DFT results

With SCAN+rVV10, we obtain for Heusler ScPd2Sn (Fm-3m, no. 225) (uniaxially strained by +1% along [001]) a density of states within about 0.2 eV of the Fermi energy of 0.431 states/eV per atom, a Fermi-surface average of vF of 5.463 10⁵ m/s, an E(ε) − E(0) of 0.211 meV atom⁻¹ and an axial stress under uniaxial loading (tensile positive) of 0.428 GPa.
Calculations on SrFeN (P4/nmm, no. 129) with GGA-PBEsol yield a density of states within about 0.2 eV of the Fermi energy of 0.310 states/eV per atom, a spin polarization near EF of -8.96 %, a Voigt–Reuss–Hill shear modulus of 26.10 GPa, a Hill Young's modulus EH of 70.39 GPa, a C11 of 124.5 GPa and a C12 of 67.98 GPa.